Calculated properties

| Formula | Symmetry | Method | Calculated energy gap [eV] |
|---|---|---|---|
| monoclinic Ag3PaO4 | C2/m, #12 | HSE06 | 1.89 |